Zn4CdS2Te3 (Cm), neutral V_Zn (site 1 of 4), 30-atom cell, from the pure elements / PET-OMAD-S (machine-learned potential) / formation energy: 2.35 eV
MoNbSe4 (C2/m), freestanding sheet, 3 layers / HSE06+D3(BJ) / calculated band gap: 0.00 eV
Li2SiTeSe2 (Cmc21) / PET-OMat-S+D3(BJ) (machine-learned potential) / shear modulus (Hill average): 13.29 GPa / Young's modulus (Hill average): 35.01 GPa / highest zone-centre vibration of the computed cell: 453.5 cm⁻¹ / Poisson's ratio (Hill average): 0.317 / longitudinal speed of sound in a polycrystal: 3.620 km/s / transverse speed of sound in a polycrystal: 1.876 km/s
MnN (I4/mmm) / PBEsol+DMFT / largest lasting moment of a d shell in the paramagnet: 3.274 μB / largest instantaneous moment of a d shell: 3.529 μB
Mn2SrSb2 (P-3m1), S_Sb, 1 in 12 / GAM (remark: doubtful) / net spin moment of the cell: 0.239 μB / largest spin moment on one atom: 4.200 μB
Pt2Pd4HfSc (P-4m2) / MS0 (remark: doubtful: it includes the strain energy of another functional's geometry) / energy of mixing from ScHfPt6 and ScHfPd6 in the P4/mmm structure: -7.023 meV/atom
Ca2SnO4 (Pbam), Be substituting for Sn, 1 in 4 / AM05 / calculated gap between filled and empty levels: 0.416 eV
AgRhMg5 (P4/mmm) / r2SCAN+rVV10 / density of states within about 0.4 eV of the Fermi level: 0.382 states/eV per atom
(110)-oriented Nb3Ta5 surface (P4/mmm), 9.3 Å film / DFT (PBEsol) / calculated band gap: 0.00 eV
KH2NiPO5 (Pmn21) / DFT-LDA / net magnetic moment: 0.20 μB/atom
Ga3As2Sb (P31m) / PET-MAD-S 1.6 (machine-learned potential) / volume: 24.8 Å³/atom
RhCo2Ni (P3m1) / PBEsol+DMFT / calculated band gap: 0.00 eV
LaPd4B (P6/mmm), neutral Pd vacancy (6-fold site), 36-atom cell / DFT (PBEsol) / density of states within about 0.4 eV of the Fermi level: 0.385 states/eV per atom
SrAg2S2 (P-3m1) / DFT-LDA / calculated band gap: 0.57 eV
Sr2Zn2In5Ga (Amm2) / PET-OMat-S (machine-learned potential) / formation energy: -0.34 eV/atom
W3MoS6Se2 (P-6m2), neutral W vacancy (next to 3 S and 3 Se), 36-atom cell / r2SCAN+rVV10 (remark: doubtful) / net spin moment of the cell: 0.201 μB / largest spin moment on one atom: 0.052 μB
NiPd4Fe4 (I4/mmm) / DFT (PBEsol) / volume: 12.9 Å³/atom
Mn3Al9Si (P63/mmc) / r2SCAN meta-GGA / lattice constant a: 7.459 Å / lattice constant c: 7.694 Å; vs measured: a = 7.513, c = 7.745 Å (β (hP26))
CuAgSc4 (P4/mmm), Cd_Cu, 1 in 4 / HSE06 hybrid DFT (remark: doubtful) / net spin moment of the cell: 12.19 μB
Ga2CuLaMg (I-4m2), Pb_Mg, 1 in 5 / r2SCAN-L / density of states within about 0.4 eV of the Fermi level: 0.416 states/eV per atom
(10-10)-oriented CdO surface (P63/m), 12.3 Å film / r2SCAN meta-GGA / calculated band gap: 0.87 eV; vs measured: bulk CdO (phase not stated): band gap 0.84 eV (indirect)
In4Y3Sr (P4/mmm), neutral Sr_Y (site 3 of 3), 32-atom cell, from the pure elements / r2SCAN meta-GGA / formation energy: 0.47 eV
(11-20)-oriented PdVS2 surface (P-6m2), 6.1 Å film / r2SCAN meta-GGA / work function: 4.77 eV
chalcopyrite CdSiAs2 (I-42d), Ag substituting for Si, 1 in 8 / DFT (PBEsol) / substitution energy: 2.13 eV